When Cl<sub>i</sub> in AlCTa<sub>2</sub> in P6<sub>3</sub>/mmc (under 1 bar of Cl2, if no compound forms) is calculated with PBEsol on rescaled r2SCAN geometries (remark: not checked against measurements), the log₁₀ c<sub>eq</sub> (dissolved Cl atoms per host atom, T = 100 °C) is -31.8, the log₁₀ c<sub>eq</sub> (dissolved Cl atoms per host atom, T = 400 °C) is -20.0 and the log₁₀ c<sub>eq</sub> (dissolved Cl atoms per host atom, T = 800 °C) is -14.5. We ran RPBE on rescaled r2SCAN geometries on Cl<sub>i</sub> in rhodium silicide in Pnma (Cl takes a site of Si and pushes that atom out, under 1 bar each of HCl and H2, if no compound forms) (remark: not checked against measurements) and found that its log₁₀ c<sub>eq</sub> (dissolved Cl atoms per host atom, T = 100 °C) is -86.8, its log₁₀ c<sub>eq</sub> (dissolved Cl atoms per host atom, T = 400 °C) is -50.4 and its log₁₀ c<sub>eq</sub> (dissolved Cl atoms per host atom, T = 800 °C) is -33.4.